Compound & System & Functional & Remark & Result \\
\hline
P-4m2 InGaP2(112) [zincblende (110)] on I-42d ZnSnAs2(110), fit 3 & - & r²SCAN+rVV10 & not checked against measurements & valence band discontinuity ΔE_v (positive if higher in InGaP2) -0.47 eV; conduction band discontinuity ΔE_c (positive if higher in InGaP2) 0.64 eV \\
BeAl2O4(101) with a CuZn(110) overlayer & - & r²SCAN+rVV10 & - & equilibrium interfacial distance d_0 1.62 Å \\
P63/mmc Ru(10-10) grown on I4/mmm Ba2ZrO4(001) & - & r²SCAN+rVV10 & this method failed a lab check: work of separation & work of separation W_sep 1.74 J m⁻² \\
Ga0.8125Al0.1875N–Ga0.625Al0.375N heterointerface on a (0001) Al0.25Ga0.75N substrate & - & HSE06+SOC & this method failed a lab check: barrier for holes & valence band discontinuity ΔE_v (positive if higher in Ga0.8125Al0.1875N) 0.148 eV \\
bilayer with WSe2 on top of In2Se3-oct & - & r²SCAN+rVV10 & unreliable, as it has next to no gap & interfacial binding energy (E_b) 15.53 meV/Å²; interlayer distance d 3.483 Å; interfacial dipole step ΔV -0.256 eV \\
Pnma HfSi(001) on P2/c YTaO4(010) & - & r²SCAN+rVV10 & - & minimum distance across the interface d_min 2.11 Å; interface dipole barrier 0.42 eV \\
S_Si substitutional defect at the interface between Al(001) and Si(001) & 2D concentration of 1.69×10¹⁴ atoms per cm² & r2SCAN meta-GGA & a lone dopant may differ; an idealized interface; this method failed its lab check & n-SBH shift relative to the undoped interface -0.38 eV \\
PtSi(011) with a V(110) overlayer & - & r²SCAN+rVV10 & - & equilibrium interfacial distance d_0 1.73 Å \\
a-Al0.6Si0.4O1.7 on an InAs substrate & - & r2SCAN meta-GGA & a learned potential made the glass; this method failed its lab check & density ρ of the insulating film 2.423 g/cm³; optical dielectric constant of the insulator 2.313 \\
Li2SiO3(100) with an Ir(001) overlayer & - & r²SCAN+rVV10 & - & equilibrium interfacial distance d_0 2.22 Å \\
R-3m RbTmS2(0001) on Pnma YF3(101) & - & r²SCAN+rVV10 with HSE06 band edges & 4f levels left out & valence band discontinuity ΔE_v (positive if higher in RbTmS2) 8.40 eV; conduction band discontinuity ΔE_c (positive if higher in RbTmS2) 1.27 eV \\
amorphous NdScO3 on 4H-SiC & - & dielectric-dependent PBE0 & a learned potential made the glass; 4f levels left out & theoretical energy gap of the insulator 5.361 eV \\
Cmcm ScGe(010) grown on I-42m Cu2ZnGeSe4(001) & - & r²SCAN+rVV10 & - & minimum distance across the interface d_min 2.61 Å; interface dipole barrier -1.28 eV \\
Pnma PdSi(111) grown on Cmc21 Bi2GeO5(110) & - & r²SCAN+rVV10 & this method failed a lab check: work of separation & work of separation W_sep 1.58 J m⁻² \\
I-43d Sc4C3(110) covered by Amm2 BaTiO3(010) & - & r²SCAN+rVV10 with HSE06 band edges & - & valence band discontinuity ΔE_v (positive if higher in BaTiO3) -4.11 eV; conduction band discontinuity ΔE_c (positive if higher in BaTiO3) -1.57 eV \\
Fm-3m Ir2P(111)/P-1 Fe3Al2Si3(001) & - & r²SCAN+rVV10 with HSE06 band edges & this method failed a lab check: a barrier's change between two metals on one substrate & barrier height Φ_Bn 0.84 eV; barrier height Φ_Bp 0.17 eV \\